DFT results

interstitial C near the interface of SiO2 on 4H-SiC(1-100), 1.1 Å into the amorphous SiO2 from interface 1, bonded to 1 C + 1 O at charge +2, bonded to 1 O + 2 Si at charge -2 by HISS (remark: one site in one model; includes a wider rearrangement of the stack; the same calculation in HSE06 missed its lab check) -> (0/-1) charge transition level above the VBM of 4H-SiC 2.80 eV